Compound; Space group; Theory; Remark; Result
Zr2Pd2Ga3; No. 12; r²SCAN; -; "spectral width of the hyperbolic regime 0.00 eV; average interband contribution to Im(ε) in the 800–2500 nm range 34"
SnIrTe; P21; HSE; -; calculated band gap 0.9 eV
SiP; No. 164; r2SCAN+rVV10; -; "C11 182 GPa; C12 34.5 GPa; C13 11.9 GPa; C33 26.0 GPa; C44 7.4 GPa; C14 -4.5 GPa"
K3Tl3CrBr8; No. 12; r2SCAN+U+rVV10; -; net spin moment 0.3 μ_B/atom
ZrMo4; I4/m; r²SCAN; -; "intraband plasma frequency 6.40 eV; RMS Fermi velocity 7.02 ×10⁵ m/s; bulk resistivity × electron mean free path 8.86 ×10⁻¹⁶ Ω m²; minimum unscreened plasma frequency 6.11 eV; largest intraband plasma frequency 6.95 eV; ρ_0λ along the best axis 7.53 ×10⁻¹⁶ Ω m²"
C14H15Cl2NS; P-1; r2SCAN+rVV10; -; B_0 12 GPa
Na3Ag3HgCl8; R-3m; r²SCAN; -; "m_e* in the ab plane 0.59 m_0; electron effective mass along the c axis 0.62 m_0"
MgGaCrS4; No. 74; r²SCAN; -; average spin moment per Cr atom including induced moments 3 μB
Er3Ni6Si2; No. 229; r²SCAN; -; "shear modulus G 78.5 GPa; modulus of elasticity 197 GPa; Poisson's ratio ν 0.26; mass per unit volume 9.34 g/cm^3; bulk modulus 135 GPa; universal anisotropy index A^U 0.22"
C18H16CuNa2O16; No. 2; HSE; -; calculated smallest direct gap 3.78 eV
CmOBr; P4/nmm; r2SCAN+rVV10; -; ab-plane hole mass 2.4 m_0
Sc3TiTa3N8; No. 166; r²SCAN; metallic, and in good metals electrons carry most of the heat; "B/G ratio 1.40; longitudinal sound velocity 7.73 km/s; transverse sound velocity 4.68 km/s; mean acoustic wave velocity 5.17 km/s; Θ_D 688 K; κ_ph,min 1.9 W m-1 K-1"
Sc2Pd9Ag; No. 123; r²SCAN; -; "400–700 nm absorption cross section per volume of a sphere in water in the small-particle limit 13 μm²/μm³; 700–1350 nm absorption cross section per volume of a sphere in water in the small-particle limit 6.6 μm²/μm³"
Ba3Sr2Mg2Au4; No. 164; r2SCAN+rVV10; -; "unscreened plasma energy of the conduction electrons 2.67 eV; minimum unscreened ħω_p over polarizations 2.03 eV; lowest plasmon excitation energy 3.70 eV; spectral width of the transmission window above the plasmon 0.21 eV; −Re(ε)/Im(ε) at a wavelength of 633 nm 1.1; solar absorptance of an opaque sample 32 %"
Na2HTeSO5F3; No. 14; r²SCAN; -; "rate of change of the band gap with pressure 23.3 meV/GPa; calculated slope of E_g versus the natural logarithm of volume -0.78 eV; calculated hydrostatic deformation potential of the lowest direct gap (dE/d ln V) -0.74 eV; bulk modulus 33.5 GPa"
Li3Sc3SiS8; No. 166; r²SCAN; -; "E_above_hull 63 meV atom⁻¹; cohesive energy 4.71 eV/atom; mass per unit volume 2.63 g/cm^3"